Simulation summary

Tb2O2S (terbium oxysulfide) (space group P-3m1), conduction-band electrons
functional: r2SCAN + spin-orbit coupling
thermoelectric power (TEP) at 600 K with doping of 1e+18 per cubic centimetre: -589 uV/K
thermoelectric power (TEP) at 600 K with doping of 1e+19 per cubic centimetre: -392 uV/K
thermoelectric power (TEP) at 600 K with doping of 1e+20 per cubic centimetre: -203 uV/K
thermoelectric power (TEP) at 600 K with doping of 1e+21 per cubic centimetre: -72 uV/K

alpha-mercurous molybdate (space group C2/c), temperature: 300 K
functional: r2SCAN+rVV10
intragranular κ_lat along the a axis (grain size 100 nm): 1.6 W/mK
grain-interior phonon thermal conductivity parallel to b at 100 nm grain size: 0.78 W/mK
lattice thermal conductivity along the c axis within a single 100 nm grain: 1.9 W/mK

LaCsP4O12 (space group P21)
functional: r²SCAN
remark: signs depend on the cell's orientation
piezoelectric strain constant d34: -0.5 pC/N
piezoelectric strain constant d36: 5.1 pC/N

ordered W0.5Mo0.5 (space group Fd-3m)
functional: r²SCAN
volume per atom: 15.8 Å^3/atom

PtP2S6 (space group R3), temperature: 600 K
functional: r2SCAN+rVV10
median vg (heat carriers, highest-κ direction): 2.7 km s⁻¹
median heat-carrier lifetime in the most thermally conductive direction: 17 ps

BiInO3 (bismuth indate) (space group R3c), conduction-band electrons
functional: r2SCAN + spin-orbit coupling
peak thermoelectric power factor per relaxation time at 300 K: 15 ×10¹⁰ W/(m K² s)
peak thermoelectric power factor per relaxation time at 600 K: 29 ×10¹⁰ W/(m K² s)
peak thermoelectric power factor per relaxation time at 900 K: 33 ×10¹⁰ W/(m K² s)

CuMnLa2As2O2 (space group P-4m2), temperature: 600 K
functional: r²SCAN
remark: metallic, and in good metals electrons carry most of the heat; the lattice part leaves out scattering by electrons, so may be too high
lattice thermal conductivity (κl) along [100]: 3.7 W/mK
lattice thermal conductivity along the b axis: 3.7 W/mK
c-axis lattice thermal conductivity: 1.3 W/mK

RuBaSbO6 (space group P312), temperature: 600 K
functional: r²SCAN
phonon thermal conductivity (κph): 3.2 W/mK
lattice thermal conductivity without isotope scattering: 3.2 W/mK
phonon thermal conductivity for a grain size of 100 nm: 2.7 W/mK
lattice thermal diffusivity: 1.3 mm²/s
volumetric heat capacity at constant volume: 2.48 MJ/(m³ K)
specific-heat-weighted anharmonic phonon linewidth in percent of frequency: 2.7

IrLaCaO6 (space group P-31c)
functional: r²SCAN
remark: has imaginary modes; may be too low, without LO-TO splitting
high-frequency edge of the phonon DOS: 752 cm-1

Ca3SnH2 (space group Cmcm), at 300 K
functional: r²SCAN
intragranular κ_lat along the a axis (grain size 100 nm): 1.6 W/mK
grain-interior phonon thermal conductivity parallel to b at 100 nm grain size: 1.3 W/mK
lattice thermal conductivity along the c axis within a single 100 nm grain: 2.4 W/mK

Cr8O21 (space group P-1)
functional: HSE
high-frequency dielectric constant: 3.96
RI: 1.99
double refraction: 0.178
sub-gap reflectivity R: 0.110
optical polarizability: 48.1 Å³ per formula unit

Yb3P6O6N8 (space group P-3), temperature: 600 K
functional: r²SCAN
cubic anharmonicity of the forces at classical thermal amplitudes as a percentage of the harmonic term: 18
percentage of the inverse lifetime of heat-carrying phonons due to four-phonon collisions: 17
coherence contribution to lattice thermal conductivity in percent: 54